Computed values

junction between InxGa1−xP (x = 0.5) and InxAl1−xP (x = 0.625), (001) orientation, at the in-plane lattice constant of GaAs by HSE06 + spin-orbit coupling → conduction band offset ΔE_c (positive if lower in In0.5Ga0.5P) 0.114 eV, valence band offset ΔE_v (positive if lower in In0.625Al0.375P) 0.131 eV, calculated energy gap of In0.5Ga0.5P 1.94 eV, calculated energy gap of In0.625Al0.375P 2.19 eV
Y2N (R-3m) by r2SCAN meta-GGA → bulk modulus B_0 80 GPa